Calculated properties

DD-RSH-CAM predicts that a Sn dopant on a Mg site in MgZnO<sub>2</sub> (space group Pmc2<sub>1</sub>) (atomically ordered alloy) has a nearest-neighbour Sn–O distance, charge state +2 of 1.94 Å, an off-centre displacement of the Sn atom at charge +2 of 0.04 Å, a nearest-neighbour Sn–O distance, charge state +1 of 2.02 Å, an off-centre displacement of the Sn atom at charge +1 of 0.01 Å, a nearest-neighbour Sn–O distance, charge state 0 of 2.09 Å and an off-centre displacement of the Sn atom at charge 0 of 0.09 Å.